DFT results

[r2SCAN+rVV10] a-SiC:H (42 at.% H, Si40C44H60), reaction Si-C + H2S → Si-SH + H-C of one molecule with one Si-C bond, at one 1.89 Å bond picked for a low product, with the attacked Si bonded to 4 C, and the leaving C to 1 H and 3 Si at angles of 84°, 113° and 116° to the bond, at the transition state (remark: the glass is a bond-switching model; the highest of 2 saddles): distance from the attacked Si to the leaving C = 2.51 Å, distance from the attacked Si to the molecule's S = 2.31 Å, distance from the molecule's S to the transferred H = 1.36 Å, distance from the leaving C to the transferred H = 2.72 Å
[r2SCAN+rVV10] non-crystalline SiOCN with 11 atom % H (represented by Si40O40N18C10H14), reaction Si-C + H2S → Si-SH + H-C of one molecule with one Si-C bond, at one 1.98 Å bond picked for a low transition state and for a low product, with the attacked Si bonded to 2 O, 1 N and 1 C, and the leaving C to 2 H and 2 Si at angles of 97°, 109° and 140° to the bond, in the product (remark: the glass is a bond-switching model): distance from the attacked Si to the leaving C = 3.51 Å, distance from the attacked Si to the molecule's S = 2.14 Å, distance from the molecule's S to the transferred H = 2.55 Å, distance from the leaving C to the transferred H = 1.09 Å